DFT results

ruthenium monosilicide (#221), Nb impurity, chemical-potential range limited by precipitation of the pure elements or by vacancies forming spontaneously, without other compounds as competing phases by DFT-r2SCAN (remark: not checked against measurements; this route is in doubt) -> activation energy for interstitial diffusion at equilibrium under Ru-rich conditions, referenced to the most stable site 9.02 eV, activation energy for interstitial diffusion at equilibrium under Si-rich conditions, referenced to the most stable site 9.29 eV